{"formula": "Ta3W13", "sg": "Amm2", "case": "neutral Ta vacancy (next to 1 Ta and 7 W), 32-atom cell", "xc": "r2SCAN+SOC", "mean density of states in a window of roughly ±0.4 eV centred on EF [states/eV per atom]": 0.444}
{"formula": "TiTa6W5", "sg": "Immm, orthorhombic", "case": "point defect Ti_W (q = 0) (site 1 of 3), 24-site supercell, all Δμ = 0 relative to the elemental phases", "xc": "PET-OMAD-S (machine-learned potential)", "E_form [eV]": 0.31}
{"formula": "Ga2GeS", "sg": "I-42d, tetragonal", "case": "(110) facet, 15.8-Å-thick slab", "xc": "HSEsol", "calculated band gap [eV]": 1.52}
{"formula": "Nb3V3CoRh", "sg": "R3", "xc": "MS0", "ΔEf [eV per atom]": -0.20}
{"formula": "V3NiO8", "sg": "C2, monoclinic", "xc": "PBEsol", "a-axis lattice constant [Å]": 8.166, "cell parameter along the b axis [Å]": 8.212, "c-axis lattice parameter [Å]": 7.602}
{"formula": "Sc2Al3Si2", "sg": "C2/m, monoclinic", "xc": "r2SCAN+SOC", "remark": "doubtful: it includes the strain energy of another functional's geometry", "ΔEf [eV per atom]": -0.55}
{"formula": "Hf2TiSiGe", "sg": "Cm", "xc": "LAK", "mean density of states in a window of roughly ±0.4 eV centred on EF [states/eV per atom]": 0.557}
{"formula": "CaSb2S4", "sg": "P1, triclinic", "case": "point defect S_i (q = 0), 28-site supercell, all Δμ = 0 relative to the elemental phases", "xc": "PET-MAD-S 1.6 (machine-learned potential)", "remark": "doubtful", "E_form [eV]": 0.68}
{"formula": "VMn2Al5", "sg": "I4/mmm, tetragonal", "xc": "PBEsol+DMFT", "maximum long-time d-shell magnetic moment in the paramagnetic phase [μ_B]": 2.364, "max. d-shell μ_inst [μ_B]": 2.831}
{"formula": "Ca3Ag2F8", "sg": "P2/m", "xc": "HSE06", "calculated minimum direct band gap [eV]": 4.480}
{"formula": "LaRhPF", "sg": "P4/nmm, tetragonal", "xc": "PBEsol", "atomic volume [Å³/atom]": 16.4}
{"formula": "PdAuCuSn4", "sg": "P2/m, monoclinic", "xc": "HSE12s", "mean density of states in a window of roughly ±0.4 eV centred on EF [states/eV per atom]": 0.323}